Computed values

formula	space group	case	functional	remark	result
amorphous In-Ga-Zn oxide (In:Ga:Zn = 1:1:2)	-	O atom (bonded to 2 Ga and 2 Zn; to 2 Ga and 1 Zn without the defect; 3.51 Å from the defect) at an O vacancy (charge +2; the missing O was bonded to 1 In and 2 Ga; nearest metals In at 2.2 Å, Ga at 3.0 Å, Ga at 3.0 Å, Zn at 3.1 Å and Ga at 3.4 Å)	r²SCAN	not checked against measurements; a learned potential made the glass; without the cell's charged background, about 0.2 eV higher per unit of positive charge; with the core hole its sign may differ	O 1s binding energy shift in the initial-state approximation, relative to the O mean in the pristine film 0.07 eV; O 1s binding energy shift in the initial-state approximation, relative to the same atom without the defect 0.10 eV
gas-phase reaction between In(CH3)3 and atomic Cl yielding In(CH2)(CH3)2 and HCl by abstraction	-	-	transition-state theory with Eckart tunneling on CCSD(T)//ωB97X-D3(BJ)	this method's rates of abstraction were about tenfold off measurements; overstated, as the saddle lies below the reactants; the pair may be trapped as a complex; its basis overbinds saddles with such heavy atoms, so the barrier is probably too low	log10 of the high-pressure-limit rate constant (cm³ molecule⁻¹ s⁻¹) at 100 °C -9.4; log10 of the high-pressure-limit rate constant (cm³ molecule⁻¹ s⁻¹) at 200 °C -9.6; log10 of the high-pressure-limit rate constant (cm³ molecule⁻¹ s⁻¹) at 300 °C -9.9; log10 of the high-pressure-limit rate constant (cm³ molecule⁻¹ s⁻¹) at 400 °C -10.1
Si(OEt)4 adsorbed on TiN(111), with a full layer of O in the places of the next N	-	undissociated, 0.68 molecules/nm²	r2SCAN+rVV10	not checked against measurements; an idealized termination; a bond of the surface opens	ΔE_ads (negative means binding) -1.78 eV
Zr5Pb3Sn	P63/mcm	r2SCAN structure	LAK + Boltzmann transport with a constant relaxation time	the same calculation in r2SCAN missed its lab check on Hall coefficients for a constant mean free path; so anisotropic that a polycrystal's value can lie far from the mean	ordinary Hall coefficient R_0 at 295 K in a weak field parallel to a (negative for electron-like carriers) -2.14 ×10⁻¹⁰ m³/C; low-field ordinary R_H (295 K, H ∥ c) 6.97 ×10⁻¹⁰ m³/C; ordinary Hall effect (OHE) coefficient averaged over orientations at 295 K (weak field, negative for electrons) 0.897 ×10⁻¹⁰ m³/C
diamond cubic silicon	-	substitutional Ga next to substitutional S, charge +1, atom: Si with 3 Si at 2.35 to 2.37 Å and 1 S at 2.36 Å, 2.4 Å from the defect	PBEsol ΔSCF on r2SCAN geometries	such values missed their lab check; one k-point can split like atoms by about 0.3 eV; the frozen core may make Si's shifts 10 to 20% too large; less sure, as charge may have moved towards the hole	Si 2p XPS chemical shift relative to the defect-free host 1.15 eV
zinc- and zirconium-codoped wurtzite AlN, with 16.7% and 16.7% of cation sites occupied, respectively	-	unstressed, one Al32Zn8Zr8N48 SQS, uniform polarity inversion across the flat-layer hexagonal state	LDA	not checked against measurements	transition-state energy for polarization switching, relative to the initial polar state 134.3 meV per formula unit; energy difference between the reversed and initial states at fixed dopant positions -8.4 meV per formula unit; spontaneous polarization P_s (half the switched charge along c) 119.3 μC/cm²
V_O–2F complex near the a-Al2O3/bixbyite In2O3(001) interface	-	at a depth of 7.3 Å from interface 1 in bixbyite In2O3	r²SCAN	one site in one model; not checked against measurements	reaction energy ΔE for passivation with a reservoir of F2 molecules and the Fermi level in the middle of the bixbyite In2O3 band gap (exothermic if ΔE < 0) -5.91 eV; passivation reaction energy (negative if exothermic) from 2 HF, releasing H2 (Fermi level at mid-gap of bixbyite In2O3) -0.28 eV
single added Ru atom in borophosphosilicate glass of composition B:P:Si = 3:2:14	-	net charge 0, mean of the cells	r²SCAN	the glass is a bond-switching model	Bader charge of Ru at the start of migration 0.52 e; initial-state total magnetic moment for migration 2 μB; d_min(Ru–X), X = any atom, migration initial state 1.95 Å; lattice strain energy of the amorphous network before the migration jump 5.50 eV
bare NiAl(110)	-	Sn atom (bonded to 4 N, and to Ni of the surface) of intact adsorbed Sn(NMe2)4, coverage 1.08 per nm²	r2SCAN on r2SCAN+rVV10 geometries	partly dissociated, with a bond stretched by over 18%	Q_Bader of Sn (ground state) 1.51 e; QTAIM charge of Sn in the presence of the core hole, including the hole's charge 1.55 e; adsorbate's uptake of Bader electrons in response to core ionisation (overstates the charge transfer) 0.83
orthorhombic (oIII, Pca2_1) Hf0.5Zr0.5O2 with 1.56% of its oxygen sites left vacant without charge compensation	-	Hf16Zr16O63 SQS (one configuration), (001) film, in-plane strain 0% biaxial, single domain, long axis labelled 1, polarization axis labelled 3 with its sense taken from the fluorite parent	GGA-PBEsol	not checked against measurements	e33 -1.61 C/m2; e31 -1.44 C/m2; e32 -1.56 C/m2; e15 -0.22 C/m2; e24 0.72 C/m2
gallium- and lanthanum-codoped wurtzite AlN, with 4.17% and 4.17% of cation sites occupied, respectively	-	fully relaxed, single Al44Ga2La2N48 SQS, single domain	LDA	the same calculation in r2SCAN+rVV10 missed its lab check	piezoelectric coefficient d33 6.5 pm/V; piezoelectric coefficient d31 -2.8 pm/V; piezoelectric coefficient d15 -4.8 pm/V; d33,f of a substrate-clamped film along the c axis 4.68 pm/V
HF-mediated Sn–O bond scission in the SnO2 model cluster Sn(OH)3-OSn(OH)3 in water	-	4 extra explicit H2O, [etchant] = 1 M, incoming ligand coordinates to the metal first	r2SCAN-D4/SMD//B3LYP-D4	this method missed its lab check; the metal has fewer neighbors than in many solids, so may react far more easily than its film; the metal may hold too few waters; ωB97M-V's barriers on metals are below measured ones; forms with a further bridge, which can be much lower, were left out	Gibbs free energy barrier at 25 °C (largest rise from the reactants or any preceding minimum) 57.7 kJ mol⁻¹; log10(k_Eyring/s⁻¹) per bond at 25 °C with 1 mol/L etchant 2.7